DFT results

formula & case & functional & result \\
\hline
[Ce(HO$_2$)(O$_2$)(H$_2$O)$_5$]+ in water & roughly capped square antiprismatic, singlet, ligand bound by 3 O and 1 OH, protonated at coordinated O; ligand, in any protonation state: peroxide & ωB97M-V/SMD//B3LYP-D4 with no outer waters & q$_{IAO}$(Ce) 1.24 e; sum of IAO partial charges over the atoms of the O$_2$ ligand -0.79 e; sum of IAO partial charges over the atoms of the HO$_2$ ligand -0.35 e; mean IAO fragment charge per aquo ligand 0.18 e; highest IAO charge on any H atom 0.431 e \\
aqueous [Ce(SO4)(H2O)7]²⁺ & tricapped trigonal prismatic, singlet, ligand bound by 2 sulfuryl O; ligand, in any protonation state: sulfate & ωB97M-V/SMD//B3LYP-D4 with no outer waters & q$_{IAO}$(Ce) 1.45 e; sum of IAO partial charges over the atoms of the SO$_4$ ligand -1.10 e; mean IAO fragment charge per aquo ligand 0.24 e; highest IAO charge on any H atom 0.441 e \\